Calculated properties

When a Zn atom (bonded to 4 O; 2.71 Å from the defect) at interstitial H (charge -1; as a hydroxyl; nearest metals In at 2.6 Å, Zn at 2.7 Å, In at 2.7 Å, Ga at 3.0 Å and Ga at 3.1 Å) in low-density a-InGaZnO4 model with ρ = 4.75 g·cm⁻³ is calculated with DFT (r2SCAN) (remark: not checked against measurements; a learned potential made the glass; metals trap two of the electrons, and in HSE06 such forms are almost never as stable as charge +1; without the cell's charged background, about 0.2 eV higher per unit of positive charge; with the core hole its sign may differ), the initial-state ΔBE(Zn 1s) vs. the Zn mean in the defect-free film is 0.40 eV and the Zn 1s binding energy shift in the initial-state approximation, relative to the same atom without the defect is 0.06 eV.